Computed values

SrMgAg$_2$Al (I$\bar{4}$m2) was studied in r2SCAN, where its average atomic basin volume of strontium from Bader analysis equals 20.6 Å³, its average atomic basin volume of magnesium from Bader analysis equals 8.0 Å³, its average atomic basin volume of silver from Bader analysis equals 34.2 Å³ and its average atomic basin volume of aluminum from Bader analysis equals 19.9 Å³. Within r2SCAN, the Mössbauer hyperfine parameters of 119Sn in Au$_8$Sn (Immm) is found to have a tin isomer shift referenced to SnO$_2$ or CaSnO$_3$ of 2.09 mm/s, a ΔE$_Q$(Sn) of 0.07 mm/s, a main component V$_{zz}$ of the EFG tensor at Sn of -0.79 ×10²¹ V/m² and a Sn-site field-gradient asymmetry parameter of 0.57. Sr$_2$PrSbO$_6$ (P2$_1$/c) was studied in r2SCAN, where its K/μ equals 2.07, its longitudinal sound velocity equals 6.10 km/s, its speed of sound (transverse waves) equals 3.30 km/s, its mean acoustic wave velocity equals 3.69 km/s, its Θ$_D$ equals 445 K and its κ$_L$,min equals 1.2 W/(m K). Within r2SCAN, YAu$_2$Ge$_2$ (I4/mmm) is found to have an unscreened plasma energy of the conduction electrons of 5.05 eV, an unscreened plasma energy (minimum over polarisation directions) of 4.93 eV, a lowest volume plasmon energy E$_p$ of 14.81 eV, a solar absorptance α$_s$ (opaque) of 43 %, a visible light transmittance of a 10 nm film of 24 % and an energy width ΔE of the hyperbolic window of 0.00 eV. MgRh2Sb (Fm-3m) was studied in r2SCAN, where its imaginary part of the interband dielectric function at 0.5 eV equals 29, its imaginary part of the interband dielectric function at 0.75 eV equals 23, its imaginary part of the interband dielectric function at 1 eV equals 17, its imaginary part of the interband dielectric function at 1.25 eV equals 13, its imaginary part of the interband dielectric function at 1.5 eV equals 13 and its imaginary part of the interband dielectric function at 2 eV equals 12. Ti$_2$IrCu (Cmcm) was studied in r2SCAN, where its avg. Bader charge (Ti) equals 1.45 e, its avg. Bader charge (Ir) equals -2.10 e and its avg. Bader charge (Cu) equals -0.79 e. Within r2SCAN, SrMgGe (P4/nmm) is found to have a N(E$_F$) of 0.019 per eV per atom. LiSiBO$_4$ (I$\bar{4}$) was studied in r2SCAN, where its stiffness coefficient c$_{11}$ equals 196 GPa, its stiffness coefficient c$_{12}$ equals 22.2 GPa, its stiffness coefficient c$_{13}$ equals 77.1 GPa, its stiffness coefficient c$_{33}$ equals 184 GPa, its stiffness coefficient c$_{44}$ equals 92.6 GPa and its stiffness coefficient c$_{66}$ equals 80.4 GPa. Within r2SCAN, Ba2MgPd3As4 (P-4m2) is found to have an absorption cross section per unit volume of a small sphere in water from 400 to 700 nm of 21 μm²/μm³ and an absorption cross section per unit volume of a small sphere in water from 700 to 1350 nm of 11 μm²/μm³. Within r²SCAN+rVV10, BaIn$_2$Se$_4$ (I422) is found to have an average atomic basin volume of barium from Bader analysis of 28.0 Å³, an average atomic basin volume of indium from Bader analysis of 19.3 Å³ and an average atomic basin volume of selenium from Bader analysis of 36.4 Å³. BaCd$_2$Si$_3$O$_9$ (P$\bar{1}$) was studied in r2SCAN, where its theoretical bandgap equals 3.79 eV. Within r2SCAN, Nb$_{12}$ZnIn$_3$ (Pmmm) is found to have an ε′(633 nm) of -5.6 and an absorptive part ε$_2$ of the complex permittivity for 633 nm light of 27. Within r2SCAN, MoNiSi (Pnma) is found to have an imaginary part of the interband dielectric function at 0.5 eV of 73, an imaginary part of the interband dielectric function at 0.75 eV of 54, an imaginary part of the interband dielectric function at 1 eV of 34, an imaginary part of the interband dielectric function at 1.25 eV of 26, an imaginary part of the interband dielectric function at 1.5 eV of 25 and an imaginary part of the interband dielectric function at 2 eV of 23. Within r²SCAN+U, NaScVCl6 (P-31c) is found to have a μ_0M_s of 0.16 T. Within r2SCAN, LaMnC$_2$ (Amm2) is found to have a main component V$_{zz}$ of the EFG tensor at La of -6.92 ×10²¹ V/m², a La-site field-gradient asymmetry parameter of 0.27, a La quadrupolar coupling constant C$_Q$ (absolute value) of 34.5 MHz, a position of the highest-frequency peak in the lanthanum NQR spectrum of 7.33 MHz, a main component V$_{zz}$ of the EFG tensor at Mn of 11.3 ×10²¹ V/m² and a Mn-site field-gradient asymmetry parameter of 0.47. Within r²SCAN+rVV10, RbAuPuTe$_3$ (Cmcm) is found to have a formation energy of -0.99 eV atom⁻¹. Within r2SCAN, LaAu3Ge (Cm) is found to have a main component V$_{zz}$ of the EFG tensor at La of -2.36 ×10²¹ V/m², a La-site field-gradient asymmetry parameter of 0.37, a La quadrupolar coupling constant C$_Q$ (absolute value) of 11.8 MHz, a position of the highest-frequency peak in the lanthanum NQR spectrum of 2.48 MHz, a main component V$_{zz}$ of the EFG tensor at Ge of 2.15 ×10²¹ V/m² and a Ge-site field-gradient asymmetry parameter of 0.56. CaFeB (P4/nmm) was studied in r²SCAN+rVV10, where its main component V$_{zz}$ of the EFG tensor at Ca equals -2.97 ×10²¹ V/m², its Ca-site field-gradient asymmetry parameter equals 0.00, its Ca quadrupolar coupling constant C$_Q$ (absolute value) equals 2.93 MHz, its position of the highest-frequency peak in the calcium NQR spectrum equals 0.627 MHz, its main component V$_{zz}$ of the EFG tensor at Fe equals 6.28 ×10²¹ V/m² and its Fe-site field-gradient asymmetry parameter equals 0.00. CoNi$_2$B (Cmcm) was studied in r2SCAN, where its plasma frequency equals 4.89 eV, its Fermi velocity v$_F$ (rms) equals 3.52 ×10⁵ m/s, its ρ$_0$ × λ equals 8.60 ×10⁻¹⁶ Ω m², its lowest free-carrier plasma energy equals 4.69 eV, its plasma frequency along the direction where it is highest equals 5.10 eV and its ρλ along the most favorable axis equals 7.77 ×10⁻¹⁶ Ω m². monoclinic Li$_3$In$_2$(PO$_4$)$_3$ was studied in HSE06, where its theoretical bandgap equals 5.86 eV. KNpF$_8$ (P4/nmm) was studied in r2SCAN, where its in-plane (ab) hole effective mass equals 6.5 m_0. BiCu2S3 (Fdd2) was studied in r2SCAN, where its N(E$_F$) equals 0.66 per eV per atom. Within r²SCAN+U, CsNp$_2$F$_7$ (Amm2) is found to have a formation energy of -3.86 eV atom⁻¹. Within r2SCAN, PdP$_2$ (C2/c) is found to have a conduction-band density-of-states effective mass of 0.54 m_0, an electron effective density of states (Nc) at 300 K of 9.9e+18 cm⁻³, an energy distance from the lowest conduction band to the next of 0.76 eV, a hole effective mass m$_h$* of 0.71 m_0, a density of states effective mass of holes of 2.5 m_0 and an effective density of states at the valence band edge at 300 K of 9.8e+19 cm⁻³.